Simulation summary

compound & symmetry & case & theory & remark & magnetic moment [μB per atom] \\
\hline
O$_4$SnV (110) surface & I4$_1$md & 4.6 Å film & r²SCAN & - & 0.01 \\
Fr$_2$Ni$_3$S$_4$ (110) surface & Fmmm & 5.1 Å film & r²SCAN+rVV10 & - & 0.22 \\
VMoO5 & P4/n & - & r²SCAN & doubtful & 0.14 \\
TbTi2Ga4 & I4/mmm, #139 & (101) face, 8.4 Å film & r²SCAN & doubtful: the cell isn't fully relaxed & 1.21 \\
INaNiO$_6$ (11$\bar{2}$0) surface & P312 & 9.9 Å film & r²SCAN & - & 0.11 \\
Co$_4$RuZr$_5$ (101) surface & P4/mmm & 9.3 Å film & GGA-PBEsol & - & 0.16 \\
GaNiPtRh (110) surface & F$\bar{4}$3m & 8.4 Å film & N12 & - & 0.24 \\
PtSe$_6$V$_2$ & C2/m & freestanding sheet, 1 layer & HSE06+D3(BJ) & - & 0.25 \\
Al$_4$Fe$_5$W & P4/mmm & - & GGA-PBEsol & - & 0.14 \\
Fe3Co2 & P4/mmm & (101) surface, 11.0 Å film & GGA-PBEsol & - & 2.32 \\
CaPuO4 & R-3m & (11-20) surface, 5.8 Å film & PBEsol+U & - & 0.33 \\
CCr$_2$N$_3$Ti$_2$ (11$\bar{2}$0) surface & R$\bar{3}$m & 7.4 Å film & HSE & - & 0.58 \\
Ti6Al2C & Fm-3m & (111) surface, 18.9 Å film & GGA-PBEsol & - & 0.17 \\
cubic CeCu2In & Fm-3m, #225 & - & HSE & - & 0.26 \\
tetragonal MgCoNi2N & P4/mmm, #123 & - & SCAN & - & 0.39 \\
orthorhombic LuFeO3 & Pnma & (100) surface, 8.3 Å film & GGA-PBEsol & doubtful: the cells may be in different spin or electronic states, so their differences needn't come from the stated change & 0.59 \\
Co$_3$Si (010) surface & Cmcm & 7.3 Å film & BEEF-vdW & - & 0.86 \\
GeMn$_2$ & - & (10$\bar{1}$0)-oriented film, about 14 Å thick & BEEF-vdW & - & 1.60 \\
FeSO4 & Pmn21 & - & HSE & not the ground state & 0.67 \\
Co$_3$Ni$_2$O$_8$ (100) surface & C2/m & 4.4 Å film & r²SCAN+rVV10 & - & 0.54 \\
FeMo$_2$Ta$_3$ (110) surface & P4/mmm & 6.7 Å film & HSE & - & 0.41 \\
HfO$_8$Ti$_2$W & - & (100)-oriented film, about 10 Å thick ({100} on the underlying tetragonal axes), with S for the outermost O & r²SCAN & - & 0.17 \\
titanium digermanide (TiGe$_2$) & - & (0001)-oriented film, about 11 Å thick, with V for the outermost Ti & r²SCAN & - & 0.25 \\
Co$_3$GaMg$_2$ & P6$_3$/mmc & - & GGA-PBEsol & - & 0.59 \\
Mn2IrCo2AuAl2 & P-4m2 & - & r²SCAN & - & 1.25 \\
Cu$_3$GeO$_4$ & Pmn2$_1$ & - & HSE & - & 0.12 \\
Zr2FeIn & P4/mmm & - & GGA-PBEsol & - & 0.16 \\
Cr$_6$PtRh$_5$ (001) surface & Immm & 16.7 Å film & r²SCAN & - & 1.35 \\
Zn3NiO4 & Cmmm & - & OFR2 & not the ground state & 0.25 \\
Rb2Cu2Mn2TeS3 & C2 & - & HLE17 & not the ground state & 1.00 \\
Cs2IrCl4Br2 & I4/mmm & (100) surface, 14.8 Å film & r²SCAN & - & 0.11 \\
CrF$_4$Na$_2$ (010) surface & P2$_1$/c & 14.0 Å film & PBEsol+SOC & - & 0.57 \\